Simulation summary

Compound; Space group; Method; Remark; Formation energy [eV per atom]; observed
CdSnZn₂Te₄; I4̄, #82; DFT-PBEsol; -; -0.23; -
Y₃SiN; Cmcm, #63; DFT (r2SCAN); -; -1.14; -
plutonium(III) fluoride; P6₃/m, #176; SevenNet-0 (machine-learned potential); -; -3.65; PuF3 (P-3c1): formation enthalpy -371 kcal/mol (298 K)
BeHgPbSe4; Aem2; MACE-MPA-0 (machine-learned potential); -; -0.28; -
BaTl₂Se₂O₈; R3̄m, #166; r²SCAN+rVV10; -; -1.40; -
FePdNi; P6̄m2, #187; r²SCAN+rVV10; doubtful: it includes the strain energy of another functional's geometry; -0.02; -
Y2Zn2In; P4/mbm; r²SCAN+rVV10; -; -0.54; -
LaPd₂Ga; P6₃/mmc, #194; DFT-PBEsol; -; -0.83; -